* α-cristobalite SiO2(101) with 4.9 single silanols per nm², surface O atom (bonded to Si, and to Sn of the adsorbate; 0.4 Å below the adsorbate-free surface's top heavy atom) beside the adsorbed product of the step O-Sn(NMe2)3* + H → O-Sn(NMe2)2* + HNMe2 (earlier: Sn(NMe2)4 binds at O-H and loses NMe2 as HNMe2), coverage 0.61 per nm²: r²SCAN ΔSCF on r²SCAN+rVV10 geometries (remark: its lab check passed, but had no case like this; the product may have lower forms) O 1s binding energy (referenced to the vacuum level of the adsorbate-free surface, calibrated to one measured line) 536.34 eV, O 1s relative binding energy (substrate line set to zero) -1.63 eV, initial-state component of the O 1s binding energy shift with respect to the substrate line -0.83 eV, O 1s XPS shift due to final-state effects, measured from the substrate's own peak -0.80 eV
* bare a-InGaZnO4 surface, surface Ga atom (bonded to 3 O, and to F of the adsorbate; 1.7 Å below the adsorbate-free surface's top heavy atom; one of 2 alike) beside reacted NF3 (split into NO (with O from the slab, on O), F (on In and Zn) and 2 × F (on Ga)), adsorbed at a surface density of 0.86 × 10¹⁴ per cm²: r²SCAN on r²SCAN+rVV10 geometries (remark: one small patch, and a learned potential made the glass; other products may be lower) net Bader charge of the gallium atom in the ground state 1.91 e, q_Bader(Ga) with the core hole (hole charge included) 2.31 e, spread of initial-state Ga 2p3/2 binding-energy shifts over like sites (maximum minus minimum) 0.31 eV
* silicon nitride (space group P6_3/m), beta-Si3N4 lattice, one-dimensional strain perpendicular to the (10-10) planes, laterally clamped: RPBE (remark: not checked against measurements) theoretical strength in uniaxial strain, taken at the first true-stress peak 49.3 GPa, engineering strain at the peak of the tensile stress–strain curve 18.4 %
* bare Co(0001), reaction [C6H17N2Si]* + HfCl4 → Cl* + [C6H17N2Si]HfCl3* at a full inhibitor layer of bis(dimethylamino)dimethylsilane (bound by SiMe2(NMe2)2 → SiC6H17N2* + ½ H2; 0.7 per nm²), 1.47 nm² cell, gas at 10 Pa: transition-state theory on r²SCAN+rVV10 (remark: not checked against measurements; from a constrained structure, not a true saddle; with estimated vibrations) log10 of the frequency factor for reaction of the adsorbed molecule in s⁻¹ at 250 °C 13.1, log10[k(250 °C)/s⁻¹] for the adsorbed precursor state reacting -4.7
* Ru(cyclo[CCHCHCHCH])(C2H5)(CO)2 adsorbed on Ru(0001): rev-vdW-DF2 (remark: a ligand is bound by another atom than usual) sum of net atomic Bader charges over the adsorbate -0.91 e, adsorption-induced work function shift Δφ for a surface area of 1.59 nm² per adsorbate -0.62 eV, highest harmonic wavenumber of the adsorbate 3107 1/cm
* monoclinic hafnia (space group P2_1/c), Ni-on-Hf substitution (Ni_Hf): HSE06 hybrid DFT shortest Ni–O separation, defect charge +2 1.84 Å, distance of the Ni atom from the lattice site, charge +2 0.42 Å, shortest Ni–O separation, defect charge +1 1.85 Å, distance of the Ni atom from the lattice site, charge +1 0.42 Å, shortest Ni–O separation, defect charge -1 1.86 Å, distance of the Ni atom from the lattice site, charge -1 0.32 Å
* bare (110) face of tungsten, reaction MoOCl4 → MoOCl3* + Cl* at a full inhibitor layer of acetic acid (bound by AcOH → C2H3O2* + ½ H2; 7.4 per nm²), 10 Pa gas pressure, 1.48 nm² cell: transition-state theory on rev-vdW-DF2//r²SCAN+rVV10 (remark: not checked against measurements; each molecule is taken to wait as the bound ion; from a constrained structure, not a true saddle; the adsorbed precursor is ionized, so this holds only at about one per cell; the inhibitors move aside, over an unknown barrier; the top may be a constrained point on the way into the layer; with estimated vibrations) Arrhenius activation energy of the reaction from the adsorbed state at 400 °C 2.79 eV, log10[k(400 °C)/s⁻¹] for the adsorbed precursor state reacting -9.1, log10(r_fwd / s⁻¹) per site at 400 °C, reverse reaction neglected -9.2
* SiMe3Cl adsorbed on Si(100)-(2×1), with one Cl on each dimer atom, molecular adsorbate, areal density 0.85 nm⁻²: r²SCAN+rVV10 (remark: not checked against measurements) adsorption energy E_ads (negative = exothermic) -0.30 eV